CrVB [Ima2, orthorhombic] was studied in optB88-vdW (remark: doubtful: the cell and its end members may not have kept one structure), where its energy of mixing from Cr2B and V2B in the I4/mcm structure equals -14.23 meV/atom.